Task: estimate the r²SCAN result for H interstitial defect in the vicinity of the orthorhombic Hf₀.₅Zr₀.₅O₂(100)/a-Al₂O₃ interface (1.4 Å into the orthorhombic Hf0.5Zr0.5O2 from interface 1, bonded to 1 O + 1 Zr at charge +1, bonded to 2 Hf + 1 Zr at charge -2) (remark: one site in one model; one charge is only metastable; the same calculation in HSE06 missed its lab check).
Answer: ε(-1/-2) − E_VBM (orthorhombic Hf₀.₅Zr₀.₅O₂) 5.07 eV

Q: What does TASK give for an O vacancy with added S near the interface of orthorhombic Hf0.5Zr0.5O2(100) on amorphous SiO2 (0.3 Å into the orthorhombic Hf0.5Zr0.5O2 from interface 1) (remark: one site in one model; a metastable level in HSE06; includes a wider rearrangement of the stack; the same calculation in HSE06 missed its lab check)?
A: The ε(+3/+2) − E_VBM (orthorhombic Hf₀.₅Zr₀.₅O₂) is 0.57 eV.